HSE06 run on YCuGeS3 [P21/m], on the lattice of YCuSnS3 finished: calculated band gap = 1.82 eV
r²SCAN run on ordered Al0.5In0.5S [R-3m, #166] finished: volume = 20.4 Å³ per atom
MACE-MPA-0 (machine-learned potential) run on CoTi [Pm-3m, #221] finished: volume = 13.3 Å³ per atom
r²SCAN run on Pb3SnZn2Rh8Fe2 [I4/mmm, #139], -0.8% [001] uniaxial strain finished: density of states within about 0.4 eV of the Fermi level = 0.506 states/eV per atom, spin polarisation near the Fermi level = -43.47 %, largest spin moment on one atom = 3.417 μB, energy relative to the unstrained cell = 0.414 meV/atom, uniaxial stress, positive in tension = -0.787 GPa
r²SCAN run on GaAlIn2S4 [P1, #1] (remark: doubtful) finished: hole mass (harmonic mean over directions) = 0.636 m_e
optB88-vdW run on CoCu3Al2 [P4mm] finished: density of states within about 0.2 eV of the Fermi level = 0.405 states/eV per atom
N12 run on Al2In3P3As2 [R3m, #160], -3.6% (0001) biaxial strain finished: mean electron mass = 0.09 electron masses
LDA run on Li2ReBr6 [P-31m] (remark: not the ground state; doubtful: it includes the strain energy of another functional's geometry) finished: energy of formation = -1.11 eV per atom
r2SCAN+D3(BJ) run on γ-selenious anhydride, [001]–[100] shear strain: +3.6% finished: hole mass (harmonic mean over directions) = 2.657 m_e, energy relative to the unstrained cell = 0.658 meV/atom, shear stress = 0.394 GPa
vdW-DF2 run on BaAl2S4 [I422] finished: calculated band gap = 3.37 eV [measured: BaAl2S4 (cubic, Pa-3): band gap = 4.1 eV]
OFR2 run on Ni2CrTaO6 [R3] finished: net moment = 0.30 μB per atom
PBEsol run on alpha-ThSi2-type lanthanum disilicide finished: volume = 21.0 Å³ per atom